Computed values

| compound | space group | case | method | remark | result |
|---|---|---|---|---|---|
| BiZn2VO6 | Pnma | - | r2SCAN+rVV10 | - | B_0 103 GPa |
| Cu3TaSe3S | R3m | - | r2SCAN+D4 | - | average volume per atom 21.8 Å³/atom |
| La10Sn4O3 | I4/mmm | wavelength: 555, thickness: 200 | DFT (PBEsol) | - | minimum principal-axis plasma energy ħω_p,min 2.05 eV; middle principal plasma frequency normalised by the highest 1; spectral reflectance at 555 nm 46 %; localized surface plasmon resonance quality factor −ε_1/ε_2 at 555 nm 0.08; lightness in CIE L*a*b* colour space 74.5; a* 6 |
| Lu2ZnS4 | Pnma | temperature: 300, mass of: Lu, mass: 24.3 | Boltzmann equation in r2SCAN, with Lu's mass set to 24.3 | - | orientation-averaged phonon thermal conductivity at 300 K from the Boltzmann transport equation using r²SCAN and a modified mass for one element 5.31 W/(m·K); largest eigenvalue of κ_lat (r2SCAN, phonon BTE, T = 300 K, one element's mass altered) 5.88 W/(m·K); lattice thermal conductivity along the least conductive direction at 300 K (BTE, r2SCAN, one element's atomic mass modified) 4.41 W/(m·K); r2SCAN-BTE phonon thermal conductivity anisotropy factor (highest/lowest direction) at 300 K after changing the atomic mass of one element 1.33; κ_lat (avg., isotopically pure, 300 K, r2SCAN-BTE, mass of one element modified) 5.42 W/(m·K); mean relative phonon linewidth at 300 K (BTE, r2SCAN, one element's mass changed) 1.41 % |
| Cu2 Mg1 S4 Si1 | Pmn2_1, orthorhombic | - | r2SCAN+rVV10 | - | κ_lat along the a axis at 300 K from the phonon Boltzmann equation in r2SCAN 5.50 W/(m·K); b-axis lattice thermal conductivity at 300 K from the Boltzmann transport equation with r2SCAN 4.19 W/(m·K); κ_L along c at 300 K (r2SCAN-BTE) 5.16 W/(m·K); thermal-conductivity-weighted median phonon mean free path at 300 K from r2SCAN BTE calculations 132.2 nm; direction-averaged phonon thermal conductivity of the isotopically pure crystal at 300 K from the Boltzmann transport equation with r2SCAN 4.98 W/(m·K); four-phonon scattering fraction for heat-carrying modes at 300 K from the Boltzmann transport equation with r2SCAN 11.9 % |
| MgBr2 (magnesium bromide) | P-3m1, trigonal | temperature: 300 | r2SCAN+U+rVV10 | - | c-axis lattice thermal conductivity at 300 K from the Boltzmann transport equation with r2SCAN+U 0.95 W/(m·K) |
| Al1 Mn1 Pt2 | I4/mmm, tetragonal | - | r2SCAN, from the optical spectrum | - | Drude plasma frequency 5.06 eV |
| Ni4 P3 S5 | R3, rhombohedral | - | r2SCAN meta-GGA | - | E_f -0.40 eV atom⁻¹ |
| K1 Sb2 Se4 | P-1, triclinic | - | a photodiode's simulation (drift-diffusion, with HSE06's gap and carriers and r2SCAN+rVV10's spectrum) | for evenly absorbed light, since the calculation absorbs none | PD bandwidth 5.49 GHz; saturation photocurrent density 4219.3 A/cm² |
| Al6 Sr5 | C2/m, monoclinic | - | r2SCAN meta-GGA | the magnetic order is undecided | magnetic moment 0.07 μB/atom |
| P2 Se6 Zr1 | R3, rhombohedral | - | r2SCAN+rVV10 | - | magnetic moment 0.00 μB/atom |
| Cd2SnSiAs4 | I-4 | temperature: 300, mass of: As, mass: 112.4 | Boltzmann equation in r2SCAN, with As's mass set to 112.4 | - | orientation-averaged phonon thermal conductivity at 300 K from the Boltzmann transport equation using r²SCAN and a modified mass for one element 5.99 W/(m·K); largest eigenvalue of κ_lat (r2SCAN, phonon BTE, T = 300 K, one element's mass altered) 6.24 W/(m·K); lattice thermal conductivity along the least conductive direction at 300 K (BTE, r2SCAN, one element's atomic mass modified) 5.49 W/(m·K); r2SCAN-BTE phonon thermal conductivity anisotropy factor (highest/lowest direction) at 300 K after changing the atomic mass of one element 1.14; κ_lat (avg., isotopically pure, 300 K, r2SCAN-BTE, mass of one element modified) 6.05 W/(m·K); mean relative phonon linewidth at 300 K (BTE, r2SCAN, one element's mass changed) 1.04 % |
| Sr3Ga8 | Immm | - | r2SCAN meta-GGA | - | phonon-limited resistivity at 300 K along the most conductive direction (r2SCAN, with any spin-orbit correction) 22.71 μΩ·cm |
| Be1 Cu2 Ge1 Te4 | I-4, tetragonal | - | HSE06+D3 | - | average volume per atom 24.4 Å³/atom |
| Ca2 Ni3 O8 | C2/m, monoclinic | - | r2SCAN meta-GGA | - | elastic shear modulus 61 GPa; Young's modulus (Y) 160 GPa |
| Cd1 Te3 Zn2 | Cc, monoclinic | - | derived from AMSET without the carriers' screening of phonons (r2SCAN's bands fitted to HSE06's, with spin-orbit coupling), and from the phonons' Boltzmann equation (r2SCAN+rVV10) | - | figure of merit zT at 300 K and optimal hole doping, with κ_l from first principles 0.0381 |